DFT results

At the PET-OMat-S (machine-learned potential) level, ordered PdSi$_{0.25}$Ge$_{0.75}$ in Pm shows a Hill-averaged shear modulus G$_H$ of 44.07 GPa, a Young's modulus (Voigt–Reuss–Hill average) of 118.5 GPa, a Poisson's ratio (Hill) of 0.344, a longitudinal sound velocity v$_l$ (polycrystalline) of 4.646 km/s, a v$_t$ (polycrystal) of 2.266 km/s and a Debye temperature Θ$_D$ from the average sound velocity of 299.2 K.

At the PBE+D3(BJ) level, Li$_2$C$_3$ in C2/m shows an atomic volume of 9.1 A^3/atom.

According to PBEsol+D3, defect chalcopyrite CdAl2S4 in I-4 (+1.2% biaxial strain in the (110) plane) (remark: doubtful) has a directionally averaged hole effective mass (harmonic mean) of 1.508 m_0.

According to PBE+U, Ba2CaMn3O9 in Cmm2 has a maximum spin magnetic moment on a single atom of 3.240 μ_B.

According to PBEsol, tetragonal tungstic oxide in P4/nmm (-0.75% biaxial strain in the (001) plane) (remark: doubtful) has an electron effective mass m* of 0.24 m_0. When unstrained WO3 (P21/c) is measured, the electron mass is 0.9 m_e (298 K, approximate value).

At the PBEsol level, GeS in R3m shows an elastic modulus C$_{33}$ of 61.87 GPa, an elastic modulus C$_{44}$ of 56.74 GPa, a Poisson's ratio (Hill) of 0.200, a longitudinal sound velocity v$_l$ (polycrystalline) of 4.883 km/s, a v$_t$ (polycrystal) of 2.991 km/s and a Debye temperature Θ$_D$ from the average sound velocity of 367.1 K.

According to PBEsol, KLaCrO$_4$ in Cmmm (Amm2 order with 67% unlike pairs) has a calculated electronic band gap of 0.00 eV.

At the LDA level, NiAs-type NiBi in P63/mmc (-1% uniaxial strain along [0001]) shows a DOS near E$_F$ (about ±0.2 eV) of 0.629 states/eV per atom, a ⟨v$_F$⟩ of 6.255 10⁵ m/s, an energy difference ΔE with respect to the unstrained lattice of 0.549 meV atom⁻¹ and a σ$_{uniaxial}$ (tensile > 0) of -1.147 GPa.

According to HSE06@PBE, ordered Cs$_{0.5}$Rb$_{0.5}$SnBr$_3$ in P4/mmm has a calculated E$_g$^dir of 0.950 eV.

At the PBEsol level, TaNbO5 in Pm shows a lattice parameter a of 3.841 Å, a unit cell dimension b of 3.855 Å, a c-axis length of 6.775 Å, a ρ$_{calc}$ of 6.096 g/cm^3, a mean nearest-neighbour (NN) spacing of 1.922 Å and a conventional unit cell angle β of 106.0 °.

At the r2SCAN level, ordered Hf$_{0.5}$Ti$_{0.5}$B in Pmn2$_1$ shows a DOS near E$_F$ (about ±0.2 eV) of 0.449 states/eV per atom.

At the GLLB-SC level, YAgSTe in Pmm2 (+1% biaxial strain in the (001) plane) shows an electron effective mass m* of 0.47 m_0.

At the PET-OMAD-S (machine-learned potential) level, SnWS$_4$ in Imma (+1.5% biaxial strain in the (001) plane, other dimensions held) shows an energy difference ΔE with respect to the unstrained lattice of 2.701 meV atom⁻¹ and an average in-plane stress (tensile positive) of 1.298 GPa.

At the LDA level, Sc2In3GaN6 in Cm (-2.4% biaxial strain in the (001) plane) shows a directionally averaged hole effective mass (harmonic mean) of 0.799 m_0.

At the GLLB-SC level, PbSnO$_3$ (lead metastannate) in Amm2 shows a directionally averaged hole effective mass (harmonic mean) of 1.068 m_0.

According to MACE-MPA-0 (machine-learned potential), ScNbO4 in Cmmm has a formation energy of -3.14 eV atom⁻¹.